Simulation summary

HSE06 gives Sr2Pb (space group Pnma) a calculated band gap of 0.3 eV.
optPBE-vdW gives tetragonal Rb₂PdH₂ (space group I4/mmm) a calculated band gap of 1.2 eV.
PBEsol predicts that the (110) surface of IrNi3 (space group P4/mmm) (9.2 Å film) has a calculated band gap of 0.0 eV.
MVS gives cubic LaScGa₂ (space group Fm-3m) a calculated band gap of 0.0 eV.
HISS predicts that tetragonal LaRh₂P₂ (space group P4/nmm) has a calculated band gap of 0.0 eV.
HSE06 predicts that a sheet of CaPb2O2Cl2 (space group C2/m) (1 layer) has a calculated band gap of 4.2 eV.
HISS predicts that a TlSe-type InGaSe₂(100) slab (space group I4/mcm) (4.1 Å thick) has a calculated band gap of 0.5 eV.
r2SCAN predicts that a (11-20) slab of Cs₃K₂AuAs₂ (slab thickness of about 9 Å, indexed in the ordered cell, Au atoms nearest the surface replaced with Ag) has a calculated band gap of 0.5 eV.